Simulation summary

At the DFT (PBEsol) level, one adsorbed Cu atom on an W(100) substrate (remark: the same calculation in r2SCAN+rVV10 missed its lab check on metal adatoms) shows an adsorption energy relative to the free atom (negative = bound) of -4.313 eV.